DFT results

Formula; Space group; Case; Method; Result
Zr3MgN; Pmmm; neutral Mg on the Zr site (site 2 of 2), supercell size: 30 atoms; DFT (r2SCAN); density of states within about 0.4 eV of the Fermi level 0.588 states/eV per atom
AuIr2Ti2; P4/mbm; -; BEEF-vdW; density of states within about 0.4 eV of the Fermi level 0.627 states/eV per atom
NbTi5; P2/m; -; DFT (r2SCAN); "density of states within about 0.4 eV of the Fermi level 1.435 states/eV per atom; shear modulus (Hill average) 24.67 GPa; Young's modulus (Hill average) 69.36 GPa; Poisson's ratio (Hill average) 0.406; longitudinal speed of sound in a polycrystal 5.427 km/s; transverse speed of sound in a polycrystal 2.164 km/s"
Al5Cr2Hf; C2/m; neutral Hf on the Al site (next to 8 Al and 4 Hf), supercell size: 32 atoms; r2SCAN+SOC; density of states within about 0.4 eV of the Fermi level 0.639 states/eV per atom